Calculated properties

According to DD-RSH-CAM, a substitutional O impurity at the N site (O(N)) in beta-trisilicon tetranitride (Wyckoff position 2c, coordinated by 3 Si at an average distance of 1.73 Å) has a shortest O–Si separation, defect charge -1 of 1.62 Å and a Δr(O) from the lattice site, q = -1 of 0.24 Å. At the hybrid DFT (HSE06) level, substrate-free 1L-MoSi2N4 with one adsorbed O atom (remark: such sites, shapes and spins missed their lab check) shows a distance from O to the nearest Si atom, charge state q = -2 of 1.53 Å, an O height above the top atomic layer in charge state -2 of 2.32 Å and a net atomic charge of O from Bader analysis, charge state -2 of -1.61 e. At the hybrid DFT (HSE06) level, interstitial O in zinc-blende GeSi in F-43m shows a shortest O–Si separation, defect charge 0 of 1.61 Å. At the hybrid DFT (HSE06) level, interstitial O in β-MoSi2 in P6222 (remark: this charge state isn't settled) shows a shortest O–Si separation, defect charge 0 of 1.65 Å and a shortest O–Si separation, defect charge -2 of 1.71 Å.